Calculated properties

At the r2SCAN+rVV10 level, a neutral S atom on As's site in clean InAs (110) (cell cross-section 1.57 nm² parallel to the surface) shows a Bader charge of the S atom (in the top atomic layer) of -0.96 e, a Bader charge of the S atom (in the second atomic layer) of -0.99 e, a Bader charge of the S atom (in the third atomic layer) of -0.99 e, a Bader charge of the S atom (in the fourth atomic layer) of -0.98 e and a Bader charge of the S atom (in the sixth atomic layer) of -0.99 e.